{"compound": "MgCd2S3", "space_group": "Imm2, #44", "system": "holes", "method": "HSE06 + SOC", "peak τ-scaled power factor σS²/τ at 300 K [×10¹⁰ W/(m K² s)]": 16, "peak τ-scaled power factor σS²/τ at 600 K [×10¹⁰ W/(m K² s)]": 47, "peak τ-scaled power factor σS²/τ at 900 K [×10¹⁰ W/(m K² s)]": 75}
{"compound": "ABW-type CsAlSiO4", "method": "r2SCAN meta-GGA", "heat of formation [eV per atom]": -3.04}
{"compound": "BaAsSe3", "space_group": "P21/c, #14", "method": "HSE06 hybrid DFT", "ε_inf": 6.02, "RI": 2.45, "birefringence δ": 0.063, "sub-gap reflectivity R": 0.177, "electronic polarizability [Å³ per formula unit]": 22.5}
{"compound": "MnIr5", "space_group": "Cmmm, #65", "method": "DFT (PBEsol)", "resistivity ρ_a at T = 300 K [μΩ cm]": 10, "b-axis resistivity at 300 K [μΩ cm]": 14, "c-axis resistivity at 300 K [μΩ cm]": 8.8}